Calculated properties

## tetragonal Cs2BaSrTe2F2 in P4mm
SCAN0 results
remark: doubtful: the cell and its end members may not have kept one structure
ΔE_mix vs. P4/nmm CsBaTeF and P4/nmm CsSrTeF: 5.047 meV per atom

## orthorhombic Ti2VSi6 in C222, neutral v_Ti defect, 36 atoms/cell
DFT-PBEsol results
electronic DOS in a window of about ±0.4 eV centered on the Fermi energy: 0.405 states/eV per atom

## CsCl-type HfRu(110) surface, 13.6 Å thick
DFT (r2SCAN) results
WF: 4.35 eV

## orthorhombic SrMg2Ti2O7 in Imm2, neutral Sr_i defect, supercell size: 24 atoms, reference: pure elements
DFT (r2SCAN) results
remark: doubtful
formation energy E_f: 4.18 eV

## cubic Ti2MoAu(110) surface in Fm-3m, 6.7 Å thick
hybrid DFT (HSE06) results
electronic DOS in a window of about ±0.2 eV centered on the Fermi energy: 0.682 states/eV per atom

## monoclinic Ba2SiTe4 in P21/m
DFT (r2SCAN) results
bulk modulus B0: 24 GPa

## tetragonal Sr3Sn4Sb in I4/mcm, K_Sr defect (11-fold site), 1/12 substitution
DFT (r2SCAN) results
unit-cell parameter a: 8.979 angstrom
c: 12.86 angstrom
average nearest-neighbor distance at the 11-coordinate dopant site: 3.734 angstrom
relative change in mean atomic volume: 0.634 %

## cubic RhCoHgGa in F-43m
DFT-PBEsol results
unit-cell parameter a: 6.120 angstrom
density ρ: 12.52 g/cm^3
avg. NN distance rNN: 2.650 angstrom
average nearest-neighbor distance around Ga (CN = 8): 2.650 angstrom